First-principles data

Q: What does DFT (r2SCAN) give for Sr2P in I41/amd?
A: The theoretical band-gap energy is 0.00 eV.

Q: What does DFT (LDA) give for Be4SO3 in Amm2 (+1% biaxial strain in the (001) plane)?
A: The theoretical band-gap energy is 2.89 eV.

Task: estimate the M06-SX result for tetragonal BeBr₄Cu₂ in I-42m, no. 121.
Answer: theoretical band-gap energy 3.98 eV

Task: estimate the DFT (r2SCAN) result for monoclinic CoGa₃Y₂ in Cm, no. 8.
Answer: theoretical band-gap energy 0.00 eV